Within hybrid DFT (HSE06), ZnHgS2 (space group P-4m2) (remark: doubtful: it includes the strain energy of another functional's geometry) is found to have an energy of mixing from HgS and ZnS in the F-43m structure of 16.78 meV/atom.